When Ti11Co4Ga9 (Cmmm) is calculated with r2SCAN meta-GGA, the bulk modulus B0 is 139 GPa.
When the (100) face of MnRhGe (Pnma) is calculated with r2SCAN meta-GGA, the WF is 4.08 eV.
When Tb6CoBi2 (P-62m) is calculated with r2SCAN meta-GGA (remark: 4f moments left out), the largest atomic magnetic moment is 1.21 μ_B, the μ0M is 0.15 T, the magnitude of the spin polarisation P at the Fermi energy is 10 % and the energy of the lowest non-ferromagnetic order relative to the ferromagnetic state is 25 meV per magnetic atom.
When L21 Co2HfAl is calculated with r2SCAN meta-GGA, the bulk modulus B0 is 162 GPa.
We ran G₀W₀@r²SCAN on ordered Hg0.2Cd0.8S (R3m) (start: r²SCAN) and found that its minimum direct band gap Eg (G0W0 on r2SCAN) is 1.72 eV and its energy of the minimum direct gap above Eg in r²SCAN-based G₀W₀ is 0.00 eV.
We ran r²SCAN+rVV10 on LaAu3Si2 (C2/m) and found that its ρ_calc is 11.18 g/cm3, its energy above the convex hull of competing phases is 44 meV/atom, its cohesive energy of the solid is 4.77 eV per atom and its N(EF) is 0.31 per eV per atom.
When sodium on the lead site (Na_{Pb}) in PbPtBr6 (C2/c) is calculated with r²SCAN+rVV10, against HSE06's band edges, the EA − EV is 0.77 eV and the ionisation energy of the defect's deepest level with respect to the closer band edge is 0.77 eV.
We ran r²SCAN+rVV10 on Ca4LaTe5 (I4/mmm) and found that its magnetic moment per atom is 0.00 μB per atom.